Formula; Space group; Method; Remark; Effective mass of electrons [m_e]
Fr2TlInI6; Fm-3m; HSE06; -; 0.27
Ag2HgSnS4; I-42m; r2SCAN; -; 0.07
KMgAsCl₆; P312, trigonal; PBEsol+D3; -; 1.17
GaAl₂P₂As; I4̄m2, tetragonal; PBEsol; doubtful; 0.33
LiCu₃O₂; P2, monoclinic; PBEsol; -; 0.89
CuGe₂As₃; Cc, monoclinic; HISS; doubtful; 0.05
MgZn2F6; P-31m; r2SCAN; -; 0.50
Fr2SeS2; Cmc21; r2SCAN; -; 0.62
Mg2TiGeO6; R3; mBJ; -; 2.60
Cd₃HgZnSTe₄; Cm, monoclinic; r2SCAN; -; 0.08
Cs₂NaAlBr₅F; I4mm, tetragonal; r²SCAN+D3(BJ); -; 0.38
In₂Ga₂AlAs₅; R3m, rhombohedral; r2SCAN; -; 0.04